Calculated properties

Task: estimate the DFT (LDA) result for the Ca₂Zr₃O₈ (100) surface (C2/m) (film 5.2 angstroms in thickness) (remark: doubtful: it includes the strain energy of another functional's geometry).
Answer: surface formation energy 0.92 J m⁻²

Q: What does DFT (LDA) give for the BaPdS₂ (110) surface (Cmcm) (film 11.3 angstroms in thickness) (remark: doubtful: it includes the strain energy of another functional's geometry)?
A: The surface formation energy is 0.45 J m⁻².

Q: What does DFT (PBEsol) give for the ordered Mg₀.₄Zn₀.₆S (100) surface (I4̄m2) (film 7.7 angstroms in thickness)?
A: The surface formation energy is 0.55 J m⁻².

Q: What does rev-vdW-DF2 give for the Hf₂CN (101) surface (I4₁/amd) (film 8.1 angstroms in thickness) (remark: doubtful: it includes the strain energy of another functional's geometry)?
A: The surface formation energy is 2.65 J m⁻².

Q: What does DFT (PBEsol) give for the CaP₄ (010) surface (P2₁/c) (film 10.3 angstroms in thickness)?
A: The surface formation energy is 0.80 J m⁻².

Q: What does DFT (PBEsol) give for the NaCuZrTe₃ (100) surface (Pnma) (film 7.4 angstroms in thickness)?
A: The surface formation energy is 0.18 J m⁻².

Q: What does hybrid DFT (HSE06) give for the AgZn₄ (100) surface (C2/m) (film 11.8 angstroms in thickness) (remark: doubtful: it includes the strain energy of another functional's geometry)?
A: The surface formation energy is 0.67 J m⁻².

Task: estimate the MACE-MPA-0 (machine-learned potential) result for the ZrIrSi (100) surface (Pnma) (film 6.5 angstroms in thickness).
Answer: surface formation energy 2.33 J m⁻²